First-principles data

| compound | space group | functional | result |
|---|---|---|---|
| SrMgZnSn2 | I-4m2, tetragonal | DFT (r2SCAN) | nearest neighbours (Mg–Sn) 2.82 Å; nearest neighbours (Zn–Sn) 2.82 Å; nearest neighbours (Sr–Sn) 3.61 Å |
| HfIrGa2 | Cmcm | DFT (r2SCAN) | nearest neighbours (Ir–Ga) 2.52 Å; nearest neighbours (Hf–Ir) 2.77 Å |
| RaCuTe2O7 | Ama2, orthorhombic | r²SCAN+U | nearest neighbours (Te–O) 1.87 Å; nearest neighbours (Cu–O) 1.95 Å; nearest neighbours (Ra–O) 2.82 Å |
| Tutton's salt Cs2Mn(SO4)2·6H2O | - | r²SCAN+U | nearest neighbours (H–O) 0.98 Å; nearest neighbours (S–O) 1.48 Å; nearest neighbours (Mn–O) 2.16 Å; nearest neighbours (Cs–O) 3.06 Å |
| Sc3ZrIn | C2/m | DFT (r2SCAN) | nearest neighbours (Zr–Zr) 2.97 Å; nearest neighbours (Sc–In) 3.05 Å |
| bismuth selenide | C2/m, monoclinic | r²SCAN+rVV10 | nearest neighbours (Bi–Se) 2.71 Å |
| Rb2SrCr3H12 | R-3m, rhombohedral | DFT (r2SCAN) | nearest neighbours (Cr–H) 1.72 Å; nearest neighbours (Sr–H) 2.41 Å; nearest neighbours (Rb–H) 2.75 Å |
| Tl2CeAg2S4 | C2/m, monoclinic | r²SCAN+rVV10 | nearest neighbours (Ag–S) 2.50 Å; nearest neighbours (Ce–S) 2.76 Å; nearest neighbours (Tl–S) 3.21 Å |
| Li2AgPS4 | Pmn21, orthorhombic | DFT (r2SCAN) | nearest neighbours (P–S) 2.05 Å; nearest neighbours (Li–S) 2.40 Å; nearest neighbours (Ag–S) 2.55 Å |
| CuMg2IrO6 | P21/c, monoclinic | r²SCAN+U | nearest neighbours (Cu–O) 1.89 Å; nearest neighbours (Ir–O) 1.90 Å; nearest neighbours (Mg–O) 2.01 Å |
| La3Ru8B6 | Fmmm | DFT (r2SCAN) | nearest neighbours (Ru–B) 2.13 Å; nearest neighbours (La–B) 3.06 Å; nearest neighbours (La–Ru) 3.06 Å |
| CaHf2Pt2 | I4/mmm, tetragonal | DFT (r2SCAN) | nearest neighbours (Pt–Pt) 2.63 Å; nearest neighbours (Hf–Pt) 2.67 Å; nearest neighbours (Ca–Pt) 3.50 Å |
| SrNiRuAs2 | I-4m2, tetragonal | DFT (r2SCAN) | nearest neighbours (Ni–As) 2.39 Å; nearest neighbours (Ru–As) 2.39 Å; nearest neighbours (Sr–As) 3.29 Å |
| Zr6ZnIn | P4/mmm, tetragonal | DFT (r2SCAN) | nearest neighbours (Zr–Zn) 3.07 Å; nearest neighbours (Zr–Zr) 3.07 Å; nearest neighbours (Zr–In) 3.12 Å |
| Ir4Sn3Ge | Pm, monoclinic | DFT (r2SCAN) | nearest neighbours (Ir–Ge) 2.53 Å; nearest neighbours (Ir–Sn) 2.61 Å |
| V5Al2 | C2/m, monoclinic | DFT (r2SCAN) | nearest neighbours (V–V) 2.48 Å; nearest neighbours (V–Al) 2.69 Å |
| K2Ga2As2O7 | P-3m1, trigonal | DFT (r2SCAN) | nearest neighbours (Ga–O) 1.76 Å; nearest neighbours (As–O) 1.78 Å; nearest neighbours (K–O) 2.90 Å |
| La8CoRuRh2 | P2/m | DFT (r2SCAN) | nearest neighbours (La–Co) 2.76 Å; nearest neighbours (La–Ru) 2.83 Å; nearest neighbours (La–Rh) 2.85 Å |
| LaYPtGa | Amm2 | DFT (r2SCAN) | nearest neighbours (Pt–Ga) 2.66 Å; nearest neighbours (La–Pt) 2.89 Å; nearest neighbours (Y–Ga) 3.00 Å |
| ScZrPd2Sn2 | R3m, rhombohedral | DFT (r2SCAN) | nearest neighbours (Zr–Pd) 2.74 Å; nearest neighbours (Pd–Sn) 2.75 Å; nearest neighbours (Sc–Pd) 2.76 Å |
| CsAcMo2O7 | P4/mmm, tetragonal | r²SCAN+U | nearest neighbours (Mo–O) 1.73 Å; nearest neighbours (Ac–O) 2.70 Å; nearest neighbours (Cs–O) 3.19 Å |
| TaNb2O7F | Cmmm | DFT (r2SCAN) | nearest neighbours (Ta–O) 1.92 Å; nearest neighbours (Nb–O) 1.93 Å; nearest neighbours (Nb–F) 2.12 Å |
| (C6H10N2)Br2 | P-1, triclinic | r²SCAN+rVV10 | nearest neighbours (H–N) 1.04 Å; nearest neighbours (C–H) 1.08 Å; nearest neighbours (C–C) 1.39 Å; nearest neighbours (H–Br) 2.27 Å |
| Hf2FeAg | P4/mmm, tetragonal | DFT (r2SCAN) | nearest neighbours (Hf–Fe) 2.73 Å; nearest neighbours (Hf–Ag) 2.99 Å |